First-principles data

1. W4MoN5 (P-6m2): r²SCAN-L average DOS within approximately ±0.2 eV of the Fermi level 0.585 states/eV per atom
2. Hf2NbRh6Zn3 (Immm), -0.75% uniaxial strain along [010]: r²SCAN a-axis length 4.406 Å, lattice parameter b 6.148 Å, c 13.21 Å, density ρ 11.72 g cm⁻³, average nearest-neighbor distance 2.666 Å, shortest Rh–neighbor distance in the first coordination shell 2.649 Å
3. cubic FePd7 (Fm-3m, cubic): GGA-PBEsol elastic constant C44 100.9 GPa, largest on-site spin moment 3.397 μB, Poisson's ratio νH in the Hill approximation 0.341, polycrystalline longitudinal sound velocity 5.062 km/s, aggregate shear-wave velocity VS 2.488 km/s, Debye temperature derived from elastic moduli 342.6 K
4. tetragonal Ru2HfY (P4/mmm, tetragonal): r²SCAN average DOS within approximately ±0.4 eV of the Fermi level 0.440 states/eV per atom, highest Γ-point phonon frequency of the simulation cell 218.0 cm^-1
5. monoclinic Pb3Ge3S2Se2Te2 (Cm, monoclinic): evGW0@r²SCAN calculated VBM–CBM gap 0.84 eV
6. trigonal In2GeSTe2 (P3m1, trigonal): MGGAC average DOS within approximately ±0.2 eV of the Fermi level 0.226 states/eV per atom
7. α-WO3 (P4/ncc, tetragonal), +3% uniaxial strain along [110], other dimensions held: GGA-PBEsol softest optical mode frequency at q = 0 (negative if unstable) -284.7 cm^-1
8. 2H-ZnSe, +1.8% shear strain between [11-20] and [1-100]: HSE calculated Eg^dir 2.427 eV [lab value: unstrained ZnSe (wurtzite, P63mc): band gap = 2.8 eV (300 K, direct)]
9. trigonal Ir3ZrY2 (P-3m1, trigonal): LDA E_form -0.80 eV/atom
10. cubic Ag4PdCa (F-43m, cubic): SevenNet-l3i5 (machine-learned potential) bulk elastic modulus 73 GPa
11. Pd5Sn (C2/m), -1.5% biaxial strain in the (010) plane: HSE atomic volume 15.4 A^3/atom
12. tetragonal SnAl4Sb2Te (I-42m, tetragonal): PET-OMAD-S (machine-learned potential) atomic volume 29.5 A^3/atom
13. Y2AlSi2 (Immm), -0.5% biaxial strain in the (001) plane: r²SCAN (remark: without LO-TO splitting) top zone-centre optical mode 371 cm^-1
14. orthorhombic RbO (Immm, orthorhombic): rSCAN effective mass of electrons 0.67 m0
15. orthorhombic Ga5ZnMg2 (Cmmm, orthorhombic): r²SCAN bulk elastic modulus 60 GPa
16. monoclinic NaK2RbCl4 (P2/m, monoclinic): r²SCAN density ρ 2.246 g cm⁻³, average nearest-neighbor distance 3.055 Å, a-axis length 7.614 Å, lattice parameter b 4.405 Å, c 7.670 Å, angle β between the conventional lattice vectors a and c 109.3 deg